Calculated properties

According to DFT (LDA), NiPd₂CoFe₄ [I4/mmm] (under biaxial strain of +1.2% in the (001) plane) has an energy relative to the unstrained cell of 2.540 meV/atom and a mean in-plane stress, positive in tension of 2.840 GPa.
At the HSE06+D3(BJ) level, rhombohedral Sb [R-3m] (+4.5% shear strain between [11-20] and [0001]) shows an energy relative to the unstrained cell of 11.64 meV/atom and a shear stress of 2.506 GPa.
According to DFT-r2SCAN, ordered Mg₀.₅Hg₀.₅PbAs₂ [I-4] (under biaxial strain of +1% in the (001) plane) has an energy relative to the unstrained cell of 0.965 meV/atom and a mean in-plane stress, positive in tension of 0.540 GPa.
At the PET-OMat-S (machine-learned potential) level, Ni₂PtGe₄ [R-3m] (under biaxial strain of +2.4% in the (0001) plane) shows an energy relative to the unstrained cell of 13.00 meV/atom and a mean in-plane stress, positive in tension of 5.217 GPa.
At the rigid-ion Morse (force field) level, ZnCaO₂ [Pmmn] ((001) in-plane biaxial strain of +2.4%, no out-of-plane cell relaxation) shows an energy relative to the unstrained cell of 12.02 meV/atom and a mean in-plane stress, positive in tension of 6.598 GPa.
According to PET-MAD-S 1.6 (machine-learned potential), iron monosilicide [Pm-3m] ((111) in-plane biaxial strain of +1.5%, no out-of-plane cell relaxation) has an energy relative to the unstrained cell of 7.642 meV/atom and a mean in-plane stress, positive in tension of 7.703 GPa.
According to DFT-PBEsol, ditantalum pentoxide [Pmmn] (+0.5% uniaxial strain parallel to [100]) has an energy relative to the unstrained cell of 0.202 meV/atom and a uniaxial stress, positive in tension of 1.308 GPa.
At the MACE-MPA-0 (machine-learned potential) level, Zn₅RuSc [P4/mmm] (under biaxial strain of -1.2% in the (001) plane) (remark: doubtful: it relaxed to a cell whose proportions differ from the given one's by over 8%) shows an energy relative to the unstrained cell of 0.795 meV/atom and a mean in-plane stress, positive in tension of -0.574 GPa.
According to SevenNet-l3i5 (machine-learned potential), RhIrSi₂ [P2₁/m] ((010) in-plane biaxial strain of +1%, no out-of-plane cell relaxation) has an energy relative to the unstrained cell of 4.525 meV/atom and a mean in-plane stress, positive in tension of 5.006 GPa.
At the MEAM (force field) level, AlCo₇ [Fm-3m] (under biaxial strain of +2.25% in the (001) plane) shows an energy relative to the unstrained cell of 6.443 meV/atom and a mean in-plane stress, positive in tension of 3.675 GPa.
According to DFT-r2SCAN, Zn₅Cu₄ [I4/mmm] (under biaxial strain of +2% in the (001) plane) (remark: doubtful) has an energy relative to the unstrained cell of 2.218 meV/atom.
At the MACE-MPA-0 (machine-learned potential) level, La5Ag4Cd [P4/mmm] (+2% biaxial strain in the (001) plane, other dimensions held) shows an energy relative to the unstrained cell of 6.984 meV/atom and a mean in-plane stress, positive in tension of 1.898 GPa.
According to CHGNet 0.3.0 (machine-learned potential), PtNi [Pmmn] (+2% uniaxial strain along [001], other dimensions held) has an energy relative to the unstrained cell of 3.743 meV/atom and a uniaxial stress, positive in tension of 4.441 GPa.
At the GFN1-xTB (tight binding) level, AlRh₇ [Fm-3m] (under biaxial strain of -1.5% in the (001) plane) shows an energy relative to the unstrained cell of 5.730 meV/atom and a mean in-plane stress, positive in tension of -4.814 GPa.
According to r²SCAN+rVV10, CdMg₂GeS₄ [Cm] (under biaxial strain of +3% in the (001) plane) has an energy relative to the unstrained cell of 15.29 meV/atom and a mean in-plane stress, positive in tension of 4.101 GPa.
At the DFT-r2SCAN level, ordered Mg₀.₂Cd₀.₈O [I4/m] (+1% uniaxial strain parallel to [100]) shows an energy relative to the unstrained cell of 0.518 meV/atom and a uniaxial stress, positive in tension of 1.430 GPa.
At the rev-vdW-DF2 level, ZrP₂O₆H₂ [P-3m1] (under biaxial strain of -0.8% in the (0001) plane) shows an energy relative to the unstrained cell of 0.994 meV/atom and a mean in-plane stress, positive in tension of -1.595 GPa.
At the PET-OMat-S (machine-learned potential) level, ordered MgSe₀.₁₂₅Te₀.₈₇₅ [Fmm2] (under biaxial strain of -1.5% in the (100) plane) shows an energy relative to the unstrained cell of 2.640 meV/atom and a mean in-plane stress, positive in tension of -0.845 GPa.
At the B3LYP+SOC level, AuBe5-type Ni₅U ((001) in-plane biaxial strain of +3%, no out-of-plane cell relaxation) shows an energy relative to the unstrained cell of 25.93 meV/atom and a mean in-plane stress, positive in tension of 9.822 GPa.
At the EAM (force field) level, CoTa₂ [I4/mcm] (under biaxial strain of -1% in the (110) plane) shows an energy relative to the unstrained cell of 2.538 meV/atom and a mean in-plane stress, positive in tension of -2.617 GPa.
At the DFT-r2SCAN level, Ca2AuO2Cl [R-3m] (+2% biaxial strain in the (0001) plane) shows an energy relative to the unstrained cell of 5.948 meV/atom and a mean in-plane stress, positive in tension of 2.467 GPa.
At the PET-OMAD-S (machine-learned potential) level, HgB₂GeO₆ [R-3] (under biaxial strain of -2.25% in the (11-20) plane) shows an energy relative to the unstrained cell of 8.057 meV/atom and a mean in-plane stress, positive in tension of -6.002 GPa.
At the MACE-MPA-0 (machine-learned potential) level, Hf5Mn4Cu [P4/mmm] (-1.2% uniaxial strain along [110]) shows an energy relative to the unstrained cell of 1.277 meV/atom and a uniaxial stress, positive in tension of -2.098 GPa.
At the PET-OMat-S (machine-learned potential) level, Mo₃Cr₄ [C2/m] (under biaxial strain of +2.25% in the (001) plane) shows an energy relative to the unstrained cell of 16.48 meV/atom and a mean in-plane stress, positive in tension of 8.474 GPa.